Simulation summary

Crystal; Case; Method; Remark; Log10 of the reaction probability per collision from the gas (300 °C, if the layer doesn't block it)
the reaction (CH3)2NNH2* → CH3N(CH2)NH2* + H* on Mo(110) precovered with 10.7 O per nm²; 1.12 nm² cell; harmonic transition-state theory on RPBE//rev-vdW-DF2; "the layer has a lower arrangement that the search missed; the barrier may be too high, as the path starts above the reactants' lowest state; the layer rearranges into a higher form than its reference, and a lower one may exist; any barrier to entering the layer is left out; may be too fast, as any rise to the separated fragments isn't counted"; -17.5
step O₃* → O₂* + O* on TMM-precovered Ru(101̄5) (2.2 TMM/nm²); 1.35 nm² cell, tmm: trimethylenemethane; harmonic transition-state theory on optB88-vdW//rev-vdW-DF2; "the same calculation in rev-vdW-DF2 missed its lab check on clean surfaces' barriers; the layer has a lower arrangement that the search missed; the layer rearranges into a higher form than its reference, and a lower one may exist; the search may have missed a lower arrangement of the layer; the barrier may be far too high, as the top wasn't joined to the reactant; any barrier to entering the layer is left out; no saddle, as the path falls straight to the products; further bonds break past the saddle"; 0.0